CuPrO₂ in R3̄m, #166 / DFT-HSE06 (remark: 4f moments left out) / net magnetic moment 0.00 μB per atom
MoCu₁₅Lu₁₆O₄₈ in P1̄, #2 / r²SCAN+U / net magnetic moment 0.01 μB per atom
GaPSe₂S₂ in P222, #16 / r²SCAN+rVV10 / net magnetic moment 0.00 μB per atom
Ga₅Ni₂Sr in Immm, #71 / DFT-r2SCAN / net magnetic moment 0.00 μB per atom
BiNdO₄ in C2/c, #15 / DFT-r2SCAN (remark: 4f moments left out) / net magnetic moment 0.00 μB per atom
Nb₄Ti₃Ba₈O₂₄ in P3̄m1, #164 / DFT-r2SCAN / net magnetic moment 0.00 μB per atom
Y2BeC2 in I4/mmm / r²SCAN+rVV10 / net magnetic moment 0.00 μB per atom
Mo₄Ta₅ in I4/mmm, #139 / DFT-r2SCAN / net magnetic moment 0.00 μB per atom
BiPd₆Sc in P4/mmm, #123 / DFT-r2SCAN / net magnetic moment 0.00 μB per atom
Ag2HgSnTe2Se2 in P1 / HSE06+D3 / net magnetic moment 0.00 μB per atom
LuNi5Sn in Pnma / r²SCAN+rVV10 (remark: the magnetic order is undecided) / net magnetic moment 0.16 μB per atom
ordered MgTe₀.₂₅Se₀.₅S₀.₂₅ in P4̄m2, #115 / DFT-HSE06 / net magnetic moment 0.00 μB per atom
Ag16Al15AsTe8Se24 in P1 / DFT-r2SCAN / net magnetic moment 0.00 μB per atom
silver(I) triflate in R3̄, #148 / r²SCAN+rVV10 / net magnetic moment 0.00 μB per atom
Pd₄H in Pm3̄m, #221 / DFT-r2SCAN (remark: the magnetic order is undecided) / net magnetic moment 0.17 μB per atom
CsZnTl4 in Immm / DFT-r2SCAN / net magnetic moment 0.00 μB per atom
LiPN2 in I-42d / DFT-r2SCAN / net magnetic moment 0.00 μB per atom
rhombohedral ZnIn2S4 in R3m / r²SCAN+rVV10 / net magnetic moment 0.00 μB per atom
TiP-type hafnium monophosphide / DFT-r2SCAN / net magnetic moment 0.00 μB per atom
Rh₃DyB in Pm3̄m, #221 / DFT-PBEsol (remark: 4f moments left out) / net magnetic moment 0.00 μB per atom
Nb₂HfUC₄ in R3m, #160 / DFT-r2SCAN (remark: the magnetic order is undecided) / net magnetic moment 0.18 μB per atom
zinc-blende BP in F-43m / DFT-HSE06 / net magnetic moment 0.00 μB per atom
CaAgMg28Cr2O32 in Fmm2 / DFT-HSE06 (remark: the magnetic order is undecided) / net magnetic moment 0.11 μB per atom
PbS₃ in P2₁/m, #11 / DFT-r2SCAN / net magnetic moment 0.00 μB per atom